According to r2SCAN+D4, C2H8N4O3 (P21/c) (0.5 GPa) (remark: doubtful) has a harmonic average of the effective mass of holes over crystal directions of 4.040 m0.
At the r²SCAN level, Ge2HgPd8 (C2/m) shows a Hg-site bond length averaged over the 12 nearest neighbours of 2.945 angstrom.